PdSi4TiZr2 in Pm, No. 6; PET-OMAD-S (machine-learned potential); formation enthalpy: -0.8 eV atom⁻¹